According to vdW-DF, an In substitutional on Mo in monoclinic TaMoS₃Te (No. 10) (1 in 4) has a density of states within about 0.4 eV of the Fermi energy of 0.473 states/eV per atom. At the r²SCAN+rVV10 level, a Cu substitutional on Pd (site 3 of 3) in tetragonal Fe₆CoPd₃Ni₂ (No. 99) (8.33% Cu) shows a density of states within about 0.4 eV of the Fermi energy of 0.659 states/eV per atom, a DOS spin polarization near EF of -60.90 %, a total magnetization of the cell of 90.05 Bohr magnetons and a largest local magnetic moment (spin contribution) of 3.215 Bohr magnetons. At the DFT-PBEsol level, a Sb substitutional on Sn (site 2 of 3) in orthorhombic La₂PdCu₃Sn₄ (No. 21) (1 in 12) shows a density of states within about 0.4 eV of the Fermi energy of 0.429 states/eV per atom. At the DFT-HSE06 level, a neutral vacancy on the Pd sublattice (next to 8 Pd and 4 Pt) in tetragonal Pt₂Pd₃ (No. 139) (25-atom cell) shows a density of states within about 0.4 eV of the Fermi energy of 1.138 states/eV per atom. According to DFT-r2SCAN, Nb3MoRu (C2/c) has a density of states within about 0.4 eV of the Fermi energy of 0.473 states/eV per atom. According to DFT (LDA), a W substitutional on Ta in tetragonal Ta₄FeP (No. 124) (1 in 16) has a density of states within about 0.4 eV of the Fermi energy of 0.840 states/eV per atom. At the HSE03 level, a neutral vacancy on the Ca sublattice (12-fold site) in trigonal Ca₃Au₂Zn₂Sb₄ (No. 164) (44-atom cell) shows a density of states within about 0.4 eV of the Fermi energy of 0.130 states/eV per atom. According to r²SCAN+rVV10, a Sn substitutional on S in 2H-TaS₂ (25% Sn) has a density of states within about 0.4 eV of the Fermi energy of 0.538 states/eV per atom. According to DFT-HSE06, monoclinic GaAl₃N₂As₂ (No. 6) has a density of states within about 0.4 eV of the Fermi energy of 0.011 states/eV per atom. According to vdW-DF-cx, hexagonal Ni₆HfGe₄ (No. 187) has a density of states within about 0.4 eV of the Fermi energy of 0.506 states/eV per atom. At the DFT-HSE06 level, a Cr substitutional on Nb in orthorhombic NbPt₂ (No. 71) (1 in 9) shows a density of states within about 0.4 eV of the Fermi energy of 0.434 states/eV per atom, a DOS spin polarization near EF of -0.94 % and a largest local magnetic moment (spin contribution) of 3.442 Bohr magnetons. According to DFT-r2SCAN, a neutral vacancy on the Ti sublattice in tetragonal YTi₂Al₄ (No. 139) (28-atom cell) has a density of states within about 0.4 eV of the Fermi energy of 0.834 states/eV per atom. According to DFT-r2SCAN, a neutral N vacancy in Ti4SbN2S (P-6m2) (32-atom cell) has a density of states within about 0.4 eV of the Fermi energy of 0.560 states/eV per atom. At the vdW-DF-C09 level, a Sn substitutional on Ti in perovskite LaTiO₃ (No. 62) (1 in 8) (remark: doubtful: the cells may be in different spin or electronic states, so their differences needn't come from the stated change) shows a density of states within about 0.4 eV of the Fermi energy of 0.517 states/eV per atom. At the DFT-PBEsol level, a Mg substitutional on Sc (site 2 of 3) in monoclinic Sc₅Si₆ (No. 10) (1 in 20) shows a density of states within about 0.4 eV of the Fermi energy of 0.441 states/eV per atom. At the DFT-r2SCAN level, a Br substitutional on O in romarchite (SnO) (1 in 16) shows a density of states within about 0.4 eV of the Fermi energy of 0.108 states/eV per atom.